First-principles data

With DFT-PBEsol, we obtain for a (100) film of Zr4PtZn (about 11 Å thick ({001} on the underlying tetragonal axes)) a work function of 3.92 eV.

Calculations on the W (111) surface (t_film = 6.4 Å) with DFT-PBEsol yield a work function of 4.17 eV. In the lab, it shows a work function of 4.6 eV ((111) face, clean substrate before CO adsorption).

Calculations on the PtBaSi3 (100) surface (I4mm) (t_film = 4.4 Å) with AM05 yield a work function of 3.19 eV.

With vdW-DF-cx, we obtain for a (11-20)-oriented film of WN (about 7 Å thick, with tantalum in place of the outermost tungsten) a work function of 4.10 eV.

With DFT-PBE, we obtain for the AuIn2Sb3 (010) surface (Imm2) (t_film = 7.0 Å) a work function of 4.77 eV.

Calculations on the ordered W0.25Mo0.75 (100) surface (C2/m) (t_film = 4.4 Å) with DFT-PBEsol yield a work function of 4.52 eV.

Calculations on the AlB2-type NbB2 (11-20) surface (t_film = 9.3 Å) with DFT (LDA) yield a work function of 4.99 eV. As measured, NbB2 (P6/mmm) has a work function of 3.65 eV (probably effective work function, thermionic emission).

Calculations on the Bi4PO4Cl (010) surface (C2/m) (t_film = 5.8 Å) with WC (remark: doubtful) yield a work function of 3.58 eV.

With DFT-PBE, we obtain for the ordered Ta0.5Nb0.5C (11-20) surface (R-3m) (t_film = 7.8 Å) a work function of 4.00 eV.

With DFT (r2SCAN), we obtain for the TiGeSi (010) surface (Fdd2) (t_film = 6.5 Å) a work function of 3.93 eV.

Calculations on the Ru2LaP2 (101) surface (I4/mmm) (t_film = 3.8 Å) with PW91 yield a work function of 4.40 eV.

Calculations on the HgMg2 (100) surface (Pnma) (t_film = 12.2 Å) with DFT (LDA) yield a work function of 3.16 eV.